Calculated properties

P-4m2 Si3Ge(110) [diamond structure (100)] on Cmcm AgCuS(010) was studied in r2SCAN+rVV10 with HSE06 band edges, where its valence-band offset (Si3Ge minus AgCuS) equals 0.0320 eV and its conduction-band offset (Si3Ge minus AgCuS) equals -0.272 eV.
the rhombohedral GeSb2Te4(0001)/trigonal MgAl2C2(0001) heterojunction was studied in r2SCAN+rVV10 with HSE06 band edges, where its valence-band offset (GeSb2Te4 minus MgAl2C2) equals 0.264 eV and its conduction-band offset (GeSb2Te4 minus MgAl2C2) equals -2.03 eV.
Within r2SCAN+rVV10 with HSE06 band edges, the orthorhombic SnWO4(010)/orthorhombic CaNb2O4(010) heterojunction is found to have a valence-band offset (SnWO4 minus CaNb2O4) of -1.79 eV and a conduction-band offset (SnWO4 minus CaNb2O4) of -2.11 eV.
the orthorhombic PtF4(100)/orthorhombic MgNb2O6(100) heterojunction was studied in r2SCAN+rVV10 with HSE06 band edges, where its valence-band offset (PtF4 minus MgNb2O6) equals -1.23 eV and its conduction-band offset (PtF4 minus MgNb2O6) equals -3.11 eV.
Within r2SCAN+rVV10 with HSE06 band edges, the orthorhombic PdSe2(001)/tetragonal CuInS2(101) heterojunction is found to have a valence-band offset (PdSe2 minus CuInS2) of 0.693 eV.
the cubic PbTe(100)/monoclinic ZrO2(11-1) heterojunction was studied in r2SCAN+rVV10 with HSE06 band edges, where its valence-band offset (PbTe minus ZrO2) equals 2.99 eV and its conduction-band offset (PbTe minus ZrO2) equals -1.82 eV.
the cubic CoAl2O4(110)/cubic BaSnO3(110) heterojunction, lattice match 2 was studied in r2SCAN+rVV10 with HSE06 band edges, where its valence-band offset (CoAl2O4 minus BaSnO3) equals 1.25 eV and its conduction-band offset (CoAl2O4 minus BaSnO3) equals 3.76 eV.
the trigonal Ba3MgNb2O9(11-20)/cubic CdS(110) heterojunction was studied in r2SCAN+rVV10 with HSE06 band edges, where its valence-band offset (Ba3MgNb2O9 minus CdS) equals -1.38 eV and its conduction-band offset (Ba3MgNb2O9 minus CdS) equals 0.773 eV.
the cubic Cs2ZrCl6(111)/hexagonal MoTe2(0001) heterojunction was studied in r2SCAN+rVV10 with HSE06 band edges, where its valence-band offset (Cs2ZrCl6 minus MoTe2) equals -2.70 eV and its conduction-band offset (Cs2ZrCl6 minus MoTe2) equals 1.01 eV.
P4/nmm ThOTe(001) on Fm-3m LiF(100) was studied in r2SCAN+rVV10 with HSE06 band edges, where its valence-band offset (ThOTe minus LiF) equals 4.12 eV and its conduction-band offset (ThOTe minus LiF) equals -7.19 eV.
Within r2SCAN+rVV10 with HSE06 band edges, the orthorhombic FeAs2(101)/tetragonal Pb2ZrTiO6(110) [perovskite (100)] heterojunction is found to have a valence-band offset (FeAs2 minus Pb2ZrTiO6) of 1.86 eV.
Within r2SCAN+rVV10 with HSE06 band edges, the cubic CdS(110)/tetragonal HfO2(100) heterojunction is found to have a valence-band offset (CdS minus HfO2) of 1.63 eV and a conduction-band offset (CdS minus HfO2) of -2.56 eV.
I-42d CuBS2(101) on P42/nmc HfO2(100), fit 2 was studied in r2SCAN+rVV10 with HSE06 band edges, where its valence-band offset (CuBS2 minus HfO2) equals 2.28 eV and its conduction-band offset (CuBS2 minus HfO2) equals -1.28 eV.
the hexagonal CaP(10-10)/tetragonal CuInS2(110) heterojunction was studied in r2SCAN+rVV10 with HSE06 band edges, where its valence-band offset (CaP minus CuInS2) equals 0.520 eV and its conduction-band offset (CaP minus CuInS2) equals 0.358 eV.
the cubic CdSe(110)/tetragonal CuGaS2(110) heterojunction was studied in r2SCAN+rVV10 with HSE06 band edges, where its valence-band offset (CdSe minus CuGaS2) equals -0.499 eV and its conduction-band offset (CdSe minus CuGaS2) equals -1.29 eV.
Within r2SCAN+rVV10 with HSE06 band edges, P42/mnm CoF2(100) on Pnma CaSnO3(100), fit 2 is found to have a valence-band offset (CoF2 minus CaSnO3) of 0.547 eV and a conduction-band offset (CoF2 minus CaSnO3) of 1.31 eV.
the monoclinic As2Se3(010)/cubic SrSe(100) heterojunction was studied in r2SCAN+rVV10 with HSE06 band edges, where its valence-band offset (As2Se3 minus SrSe) equals -0.376 eV and its conduction-band offset (As2Se3 minus SrSe) equals -1.35 eV.
P63mc BeO(10-10) on Pnma BaCu2Se2(100) was studied in r2SCAN+rVV10 with HSE06 band edges, where its valence-band offset (BeO minus BaCu2Se2) equals -4.24 eV and its conduction-band offset (BeO minus BaCu2Se2) equals 3.67 eV.
R-3m TlBiTe2(10-14) on F-43m BN(110) was studied in r2SCAN+rVV10 with HSE06 band edges, where its valence-band offset (TlBiTe2 minus BN) equals 3.34 eV and its conduction-band offset (TlBiTe2 minus BN) equals -2.25 eV.
the cubic ZnSe(110)/tetragonal Hg2GeSe4(001) heterojunction, lattice match 2 was studied in r2SCAN+rVV10 with HSE06 band edges, where its valence-band offset (ZnSe minus Hg2GeSe4) equals -0.377 eV and its conduction-band offset (ZnSe minus Hg2GeSe4) equals 0.844 eV.
Within r2SCAN+rVV10 with HSE06 band edges, Fm-3m NaBr(100) on P63mc AlN(10-10) is found to have a valence-band offset (NaBr minus AlN) of -1.05 eV and a conduction-band offset (NaBr minus AlN) of -1.36 eV.
the rhombohedral RbTbSe2(10-14)/hexagonal MnTe(10-12) heterojunction was studied in r2SCAN+rVV10 with HSE06 band edges (remark: 4f levels left out), where its valence-band offset (RbTbSe2 minus MnTe) equals -1.41 eV and its conduction-band offset (RbTbSe2 minus MnTe) equals 0.0632 eV.
Within r2SCAN+rVV10 with HSE06 band edges, the cubic LiH(100)/tetragonal Cu2CdSnTe4(001) heterojunction is found to have a valence-band offset (LiH minus Cu2CdSnTe4) of -1.40 eV and a conduction-band offset (LiH minus Cu2CdSnTe4) of 2.05 eV.
the monoclinic Y2SiO5(10-1)/orthorhombic Ca2GeO4(101) heterojunction was studied in r2SCAN+rVV10 with HSE06 band edges, where its valence-band offset (Y2SiO5 minus Ca2GeO4) equals 0.449 eV and its conduction-band offset (Y2SiO5 minus Ca2GeO4) equals 1.56 eV.